When a boron dopant on a silicon site in hafnon (HfSiO4) (charge -1, atom: O with 1 B at 1.51 Å and 2 Hf at 2.11 to 2.19 Å, 1.5 Å from the defect) is calculated with HSE06 ΔSCF on r²SCAN geometries (remark: such values missed their lab check), the O 1s core-level shift relative to the perfect crystal is -1.10 eV.

When an O atom (bonded to C and Si, and to Zn of the surface) of intact adsorbed Si(OEt)4 on bare amorphous InGaZnO4 (coverage 0.86 per nm²) is calculated with HSE06 ΔSCF on r²SCAN+rVV10 geometries (remark: not checked against measurements; one small patch, and a learned potential made the glass; at best metastable, as a reacted form is lower), the O 1s CLS (ref. O bonded to C and Si in Si(OEt)4 gas) is 0.75 eV.

When an O atom (neighbours Ga at 1.85 Å (which has 4 O), Zn at 1.94 Å (4 O), Zn at 2.08 Å (4 O), Zn at 2.24 Å (4 O); 2.65 Å from the defect) at interstitial H (charge -1; as H on metal; nearest metals Zn at 1.6 Å, Zn at 1.7 Å, Zn at 2.9 Å, Ga at 3.0 Å and Zn at 3.2 Å) in amorphous ternary oxide containing gallium and zinc in a mole ratio of 1 to 2 is calculated with HSE06 ΔSCF on r²SCAN geometries (remark: not checked against measurements; a learned potential made the glass; usually not the lowest form at this charge; without the cell's charged background, about 0.2 eV higher per unit of positive charge), the O 1s chemical shift in binding energy, referenced to the average of all O sites in the defect-free film is -0.04 eV.

When the boron–hydrogen complex (B_Si–H_i) in alpha-quartz SiO2 (P3_221) (charge 0, atom: O with 2 Si at 1.63 Å, 2.3 Å from the defect) is calculated with HSE06 ΔSCF on r²SCAN geometries (remark: such values missed their lab check), the O 1s core-level shift relative to the perfect crystal is 0.22 eV.

When an O atom (bonded to 4 Hf at 2.06 to 2.38 Å; 4.5 Å into the monoclinic HfO2(010) from the electrode's outer plane) in a stack of stack of HfO2 (monoclinic, (010) orientation) between TiN(001) electrodes with its oxygen content raised by 7.5 atoms/nm² is calculated with LAK ΔSCF on r²SCAN geometries (remark: atoms' shifts narrowly missed their lab check; one small model of the interface; the shift's zero is unsure by a few tenths of an eV), the O 1s binding energy shift relative to the average in monoclinic HfO2(010) at 3 to 5.5 Å from the metal is 0.24 eV.

When an O atom (neighbours Ga at 1.86 Å (which has 5 O), Ga at 1.90 Å (4 O), In at 2.05 Å (5 O); 2.48 Å from the defect) at an O vacancy holding one H (charge +1; as H on metal; the missing O was bonded to 3 In and 1 Ga; nearest metals Ga at 1.7 Å, In at 2.3 Å, In at 2.6 Å, In at 2.7 Å and In at 3.3 Å) in amorphous phase of In-Ga-Zn-O with 3:1:1 cation stoichiometry is calculated with r²SCAN ΔSCF (remark: not checked against measurements; a learned potential made the glass; without the cell's charged background, about 0.2 eV higher per unit of positive charge), the O 1s chemical shift in binding energy, referenced to the average of all O sites in the defect-free film is -0.03 eV.

We ran LAK ΔSCF on r²SCAN geometries on an O atom (of a hydroxyl; neighbours Ga at 2.07 Å (which has 5 O), In at 2.27 Å (5 O), In at 2.35 Å (6 O); H at 0.969 Å; 0.97 Å from the defect) at interstitial H (charge -1; as a hydroxyl; nearest metals Ga at 2.4 Å, In at 2.6 Å, In at 2.7 Å, In at 3.2 Å and In at 3.2 Å) in amorphous phase of In-Ga-Zn-O with 2:2:1 cation stoichiometry (remark: a learned potential made the glass; metals trap two of the electrons, and in HSE06 such forms are almost never as stable as charge +1; includes a lasting rearrangement of the glass; without the cell's charged background, about 0.2 eV higher per unit of positive charge) and found that its O 1s chemical shift in binding energy, referenced to the average of all O sites in the defect-free film is 0.99 eV.

We ran RPBE ΔSCF on r²SCAN+rVV10 geometries on an O atom (in OH; bonded to H, and to 2 Mo of the surface) of reacted MeSO3H (split into CH3OS (on Mo), O (on Mo) and OH (on Mo)) on pristine molybdenum (110) substrate (adsorption density 0.89 nm⁻²) (remark: not checked against measurements; other products may be lower) and found that its core-level O 1s binding-energy shift (relative to O bonded to H and S in gaseous MeSO3H, after adding the adsorbate-free surface's work function) is -4.33 eV.

When the nitrogen–oxygen complex (N_S–O_S) in molybdenite (MoS2) (P6_3/mmc) (2H polytype, at the measured lattice, charge -1, atom: O with 3 Mo at 2.08 Å and 1 N at 2.39 Å, part of the defect) is calculated with PBEsol ΔSCF on r²SCAN geometries (remark: such values missed their lab check), the O 1s binding energy minus that of oxygen substituting for sulfur in charge state 0 is -0.68 eV.

We ran LAK ΔSCF on r²SCAN geometries on an O atom (neighbours Ga at 1.83 Å (which has 4 O), Ga at 1.87 Å (4 O), Ga at 1.92 Å (5 O)) in Ga2O3 with an amorphous structure (quenched structure 2, no defects) (remark: not checked against measurements; a learned potential made the glass) and found that its O 1s chemical shift in binding energy, referenced to the average of all O sites in the defect-free film is -0.07 eV.

We ran PBEsol ΔSCF on r²SCAN+rVV10 geometries on an O atom (in CO; bonded to C, and to Ta of the surface) of reacted CO (turned into CNO (with N from the slab, on Ta)) on clean c-TaN(100) with a distorted structure (adsorption density 0.65 nm⁻²) (remark: not checked against measurements; the thin slab distorts; the surface is metastable, as it has a lower form; includes a rearrangement of the slab; the slab is probably too thin, so it may be 0.4 eV off; other products may be lower) and found that its ΔBE(O 1s) vs. O bonded to C in CO(g) (adsorbate-free surface work function Φ added) is -5.71 eV.

When an O atom (bonded to 3 Al at 1.74 to 1.91 Å; 1.7 Å into the amorphous Al2O3 from the interface) in a stack of Al2O3 on InP(001) (In-term.) is calculated with r²SCAN ΔSCF on HSE06 geometries (remark: atoms' shifts narrowly missed their lab check; one small model of the interface), the ΔBE(O 1s) vs. the amorphous Al2O3 interior mean is -0.97 eV.

When an O atom (bonded to C; one of 3 alike) of intact adsorbed Mo(CO)6 on clean RuAl(110) (adsorption density 1.00 nm⁻²) is calculated with r²SCAN ΔSCF on r²SCAN+rVV10 geometries (remark: not checked against measurements; at best metastable, as a reacted form is lower; a charge-transfer final state, so the main line may lie higher), the chemical shift ΔE_b of the O 1s photoelectron line against C-bonded O in Mo hexacarbonyl vapour, on adding the substrate's work function before adsorption is -2.52 eV and the final-state (screening) part of the O 1s shift (relative to O bonded to C in gaseous hexacarbonylmolybdenum, after adding the adsorbate-free surface's work function) is -2.13 eV.

We ran LAK ΔSCF on r²SCAN geometries on an O atom (neighbours In at 2.08 Å (which has 5 O), In at 2.13 Å (6 O), In at 2.16 Å (5 O); 2.86 Å from the defect) at an O vacancy (charge 0; the missing O was bonded to 2 In and 2 Zn; nearest metals Zn at 1.6 Å, Zn at 1.9 Å, In at 2.1 Å, In at 2.5 Å and Ga at 3.4 Å) in amorphous phase of In-Ga-Zn-O with 2:1:1 cation stoichiometry (remark: not checked against measurements; a learned potential made the glass) and found that its O 1s chemical shift in binding energy, referenced to the average of all O sites in the defect-free film is -0.18 eV.

We ran LAK ΔSCF on r²SCAN geometries on an O atom (neighbours Ga at 1.93 Å (which has 5 O), Zn at 2.02 Å (5 O), In at 2.24 Å (6 O), In at 2.26 Å (6 O)) in amorphous phase of In-Ga-Zn-O with 4:2:3 cation stoichiometry (quenched structure 2, no defects) (remark: not checked against measurements; a learned potential made the glass) and found that its O 1s chemical shift in binding energy, referenced to the average of all O sites in the defect-free film is -0.35 eV.

We ran PBEsol ΔSCF on HSE06+D3(BJ) geometries on an O atom (bonded to 3 Hf at 2.00 to 2.11 Å; 3.8 Å from the defect's centre; 4.4 Å into the amorphous HfO2 from the interface) at an O dangling bond (backed by three Hf) (charge -1; 2.0 Å into the amorphous HfO2 from the interface) in a stack of a-HfO2/ML-WS2 (remark: atoms' shifts narrowly missed their lab check; one small model of the interface) and found that its ΔE_B(O 1s) relative to the same atom in the defect-free system is -0.29 eV, its ΔE_B^initial(O 1s) vs. the same atom without the defect is -0.29 eV and its ΔE_B^final(O 1s), screening term only, vs. the same atom without the defect is 0.00 eV.

We ran HSE06 ΔSCF on an O atom (bonded to 2 In at 1.97 to 2.01 Å and 1 Zn at 1.98 Å; 3.7 Å from the defect's centre; 1.0 Å into the amorphous InGaZnO4 from the interface) at an O vacancy with added H (charge +2; spin moment 1 μB; 1.4 Å into the amorphous InGaZnO4 from the interface) in a stack of non-crystalline SiO2 layer over a non-crystalline InGaZnO4 underlayer (remark: atoms' shifts narrowly missed their lab check; one small model of the interface; the mean of any spin-split line; includes a wider rearrangement of the stack; atoms move off their sites; the passivant doesn't stay bonded at the defect) and found that its core-level shift (CLS) of O 1s from its mean binding energy inside the pristine (defect-free) amorphous InGaZnO4 is 0.23 eV.

When an O atom (bonded to 2 Al at 1.71 to 1.72 Å with an angle of 116°; 1.4 Å into the amorphous Al2O3 from the interface) in a stack of a-Al2O3/ML-MoS2 is calculated with r²SCAN ΔSCF on HSE06+D3(BJ) geometries (remark: atoms' shifts narrowly missed their lab check; one small model of the interface), the ΔBE(O 1s) vs. the amorphous Al2O3 interior mean is -0.84 eV.

We ran PBEsol ΔSCF on r²SCAN+rVV10 geometries on an O atom (bonded to C, and to Ru of the surface) of intact adsorbed MeCHO on Ru(0001) slab with an ordered (2×2) overlayer of O adatoms in threefold hcp positions (¼ monolayer) (adsorption density 0.99 nm⁻²) (remark: not checked against measurements) and found that its core-level O 1s binding-energy shift (relative to O bonded to C in gaseous MeCHO, after adding the adsorbate-free surface's work function) is -1.14 eV.

We ran HSE06 ΔSCF on r²SCAN+rVV10 geometries on an O atom (bonded to Mo) of intact adsorbed MoO2Cl2 on hydroxylated (0001) surface of wurtzite ZnO with 5.6 bridging OH groups per nm² (adsorption density 0.92 nm⁻²) (remark: not checked against measurements; the slab has an unscreened polarization field; partly dissociated, with a bond stretched by over 18%; a bond of the surface opens; less sure, as electrons probably drifted into a level that the hole pulls down) and found that its ΔBE(O 1s) vs. O bonded to Mo in MoO2Cl2(g) is -4.11 eV.

We ran r²SCAN ΔSCF on HSE06 geometries on an O atom (bonded to 3 Al at 1.80 to 1.82 Å; 5.7 Å into the amorphous Al2O3 from the interface) in a stack of amorphous Al2O3 on (-201) β-Ga2O3 (remark: atoms' shifts narrowly missed their lab check; one small model of the interface; the glass has partly ordered; includes this model's interface dipole) and found that its O 1s BE shift vs. the mean BE inside β-Ga2O3 is 0.68 eV.

We ran LAK ΔSCF on r²SCAN geometries on an O atom (of a hydroxyl; neighbours In at 2.11 Å (which has 5 O), Zn at 2.12 Å (4 O), Zn at 2.42 Å (5 O); H at 0.985 Å; 0.99 Å from the defect) at interstitial H (charge -1; as a hydroxyl; nearest metals Zn at 2.3 Å, Ga at 2.5 Å, In at 2.5 Å, Zn at 2.7 Å and Ga at 2.8 Å) in amorphous phase of In-Ga-Zn-O with 4:1:1 cation stoichiometry (remark: a learned potential made the glass; it may ionize in a larger cell; metals trap two of the electrons, and in HSE06 such forms are almost never as stable as charge +1; without the cell's charged background, about 0.2 eV higher per unit of positive charge) and found that its O 1s chemical shift in binding energy, referenced to the average of all O sites in the defect-free film is 0.86 eV.

We ran r²SCAN ΔSCF on r²SCAN+rVV10 geometries on an O atom (in OS; bonded to S, and to Si of the surface) of reacted SOCl2 (split into OS (on Ni and Si) and 2 × Cl (on Si)) on bare NiSi(010), in the setting Pnma, whose b is the shortest axis (coverage 0.89 per nm²) (remark: not checked against measurements; the thin slab distorts; the surface is metastable, as it has a lower form; other products may be lower) and found that its ΔBE(O 1s) vs. O bonded to S in SOCl2(g) (adsorbate-free surface work function Φ added) is -3.48 eV, its initial-state term of ΔE_B(O 1s) relative to O attached to S in SOCl2 gas, after adding the work function Φ of the adsorbate-free surface is -0.50 eV and its final-state term of ΔBE(O 1s) vs. O bonded to S in gas-phase SOCl2, after adding the work function Φ of the adsorbate-free surface is -2.98 eV.

We ran r²SCAN ΔSCF on r²SCAN+rVV10 geometries on an O atom (in C2F3O2; bonded to C; accepting 2 H bonds from O) of reacted CF3COOH (split into C2F3O2 (on Al) and H (on O)) on amorphous Al2O3 surface with OH at an areal density of 7.2 nm⁻² (adsorption density 0.90 nm⁻²) (remark: not checked against measurements; one small patch, and a learned potential made the glass; the surface is metastable, as it has a lower form; other products may be lower) and found that its ΔBE(O 1s) vs. O bonded to C in CF3COOH(g) is -1.67 eV, its O 1s CLS in the initial-state approximation, relative to O bonded to C in isolated CF3COOH molecules is -0.36 eV and its O 1s final-state shift (screening part only) vs. C-bonded O in CF3COOH(g) is -1.31 eV.